crystal	symmetry	case	functional	density of states within about 0.4 eV of the Fermi level [states/eV per atom]	spin polarisation near the Fermi level [%]	net spin moment of the cell [μB]	largest spin moment on one atom [μB]
Mg3NbFe8	No. 8	Pt-on-Fe substitution (Pt_Fe) (site 3 of 4), 1 out of 24	r²SCAN+rVV10	0.667	-34.87	51.26	2.719